r2SCAN+U gives CoNi2O8V2 (space group Cmce, no. 64) a calculated minimum vertical gap between the valence and conduction bands of 2.54 eV.
hybrid DFT (HSE06) predicts that BKS3Tl2 (space group P2_1/m, no. 11) has a calculated minimum vertical gap between the valence and conduction bands of 1.91 eV, a calculated SOC-corrected band gap of 1.67 eV and a calculated SOC-corrected minimum direct gap of 1.67 eV.